DFT results

Calculations on the band of the O-H stretch of weakly hydrogen-bonded OH bonded to Si (the lower in wavenumber of 2 such; one mode per cell) at the reacting site before the step O-H* + Ru(EtCp)(dmpd) → O-Ru(EtCp)* + Hdmpd (dmpd = 2,4-dimethylpentadienyl) on α-cristobalite SiO2(101) surface with 4.9 single silanol groups per nm² (1.6 nm² per periodic cell) with PBEsol yield an average bond length for the stretching mode of 0.984 Å.